Calculated properties

Crystal; Symmetry; Theory; Remark; Result
Li1 Na1 Te1; P4/nmm; PET-OMAD-S (machine-learned potential); -; "Voigt–Reuss–Hill shear modulus 14.52 GPa; isotropic Young's modulus in the Voigt–Reuss–Hill (VRH) scheme 36.16 GPa; C11 48.35 GPa; C12 7.76 GPa; C13 15.07 GPa; C33 40.47 GPa"
Al3 Nb2 Ru1; P6₃/mmc; PBEsol; -; "Voigt–Reuss–Hill shear modulus 94.82 GPa; isotropic Young's modulus in the Voigt–Reuss–Hill (VRH) scheme 241.5 GPa; C11 294.2 GPa; C12 99.96 GPa; C13 133.2 GPa; C33 280.1 GPa"
Al2 As4 Mg1 Sn1; I-42m; SevenNet-l3i5+D3(BJ) (machine-learned potential); -; "Voigt–Reuss–Hill shear modulus 19.09 GPa; isotropic Young's modulus in the Voigt–Reuss–Hill (VRH) scheme 51.97 GPa; C11 78.83 GPa; C12 52.98 GPa; C13 53.78 GPa; C33 82.77 GPa"
Ag2 In1 S4 Tl1; I-4; PBEsol; -; "Voigt–Reuss–Hill shear modulus 15.24 GPa; isotropic Young's modulus in the Voigt–Reuss–Hill (VRH) scheme 42.15 GPa; maximum zone-centre phonon frequency ω_max of the modelled cell 296.4 cm⁻¹; ΔE_mix vs. I-42d AgInS₂ and I-42d AgTlS₂ 1.629 meV/atom; ν_VRH 0.383; longitudinal wave velocity of the polycrystalline aggregate 3.776 km/s"
SrMg2O3; Immm; PBEsol; -; "Voigt–Reuss–Hill shear modulus 72.84 GPa; isotropic Young's modulus in the Voigt–Reuss–Hill (VRH) scheme 181.8 GPa; ν_VRH 0.248; longitudinal wave velocity of the polycrystalline aggregate 7.199 km/s; speed of sound (shear waves, polycrystal) 4.169 km/s; Debye temperature from elastic wave velocities 599.0 K"
Ge2 Pd1 Zr2; P4/mbm; SevenNet-l3i5 (machine-learned potential); -; "Voigt–Reuss–Hill shear modulus 50.46 GPa; isotropic Young's modulus in the Voigt–Reuss–Hill (VRH) scheme 133.8 GPa; C11 170.1 GPa; C12 93.76 GPa; C13 110.9 GPa; C33 187.3 GPa"
F6 Hg1 Rb1 Sc1; P312; SevenNet-0 (machine-learned potential); -; "Voigt–Reuss–Hill shear modulus 9.04 GPa; isotropic Young's modulus in the Voigt–Reuss–Hill (VRH) scheme 24.07 GPa; C11 49.46 GPa; C12 32.42 GPa; C13 12.32 GPa; C33 24.88 GPa"
ordered CuSbSe₀.₅S₀.₅Te; P2/m; MACE-MPA-0+D3(BJ) (machine-learned potential); -; "Voigt–Reuss–Hill shear modulus 11.92 GPa; isotropic Young's modulus in the Voigt–Reuss–Hill (VRH) scheme 32.75 GPa; maximum zone-centre phonon frequency ω_max of the modelled cell 215.5 cm⁻¹; ΔE_mix vs. R-3m CuSbSeTe and R-3m CuSbSTe -1.865 meV/atom; ν_VRH 0.373"
Fe6 Ge4 Zr1; R-3m; PET-OMat-S (machine-learned potential); not the ground state; "Voigt–Reuss–Hill shear modulus 60.32 GPa; isotropic Young's modulus in the Voigt–Reuss–Hill (VRH) scheme 157.3 GPa; C11 249.1 GPa; C12 82.87 GPa; C13 66.48 GPa; C33 275.7 GPa"
Co4 Fe1 Ni12 Pt1; P-1; EAM (force field); -; "Voigt–Reuss–Hill shear modulus 74.48 GPa; isotropic Young's modulus in the Voigt–Reuss–Hill (VRH) scheme 196.7 GPa; maximum zone-centre phonon frequency ω_max of the modelled cell 315.0 cm⁻¹; ΔE_mix vs. C2/m Co₂FeNi₆ and C2/m Co₂PtNi₆ -2.410 meV/atom; ν_VRH 0.320; longitudinal wave velocity of the polycrystalline aggregate 5.325 km/s"
Mg₃V₂O₈ (magnesium orthovanadate); R-3m; PBEsol; -; "Voigt–Reuss–Hill shear modulus 64.98 GPa; isotropic Young's modulus in the Voigt–Reuss–Hill (VRH) scheme 165.0 GPa; C11 197.4 GPa; C12 67.84 GPa; C13 81.12 GPa; C33 222.1 GPa"
Pd2Bi; Cmc21; PET-MAD-S 1.6 (machine-learned potential); -; "Voigt–Reuss–Hill shear modulus 19.51 GPa; isotropic Young's modulus in the Voigt–Reuss–Hill (VRH) scheme 55.26 GPa; ν_VRH 0.416; longitudinal wave velocity of the polycrystalline aggregate 3.348 km/s; speed of sound (shear waves, polycrystal) 1.266 km/s; Debye temperature from elastic wave velocities 159.8 K"
HgGaSbTe; R3m; PBEsol; -; "Voigt–Reuss–Hill shear modulus 20.94 GPa; isotropic Young's modulus in the Voigt–Reuss–Hill (VRH) scheme 54.52 GPa; C11 73.82 GPa; C12 29.53 GPa; C13 29.09 GPa; C33 91.59 GPa"
BaMgAg; P4/nmm; SevenNet-l3i5 (machine-learned potential); -; "Voigt–Reuss–Hill shear modulus 8.01 GPa; isotropic Young's modulus in the Voigt–Reuss–Hill (VRH) scheme 21.24 GPa; C11 32.20 GPa; C12 12.45 GPa; C13 16.69 GPa; C33 27.61 GPa"
Al1 Mg2 Pt3; Cmmm; SevenNet-0 (machine-learned potential); -; "Voigt–Reuss–Hill shear modulus 33.51 GPa; isotropic Young's modulus in the Voigt–Reuss–Hill (VRH) scheme 93.31 GPa; ν_VRH 0.392; longitudinal wave velocity of the polycrystalline aggregate 4.013 km/s; speed of sound (shear waves, polycrystal) 1.690 km/s; Debye temperature from elastic wave velocities 227.8 K"
Mg2Sc2Pd; I4/mmm; SevenNet-l3i5 (machine-learned potential); -; "Voigt–Reuss–Hill shear modulus 13.69 GPa; isotropic Young's modulus in the Voigt–Reuss–Hill (VRH) scheme 37.59 GPa; C11 76.26 GPa; C12 36.06 GPa; C13 43.35 GPa; C33 52.96 GPa"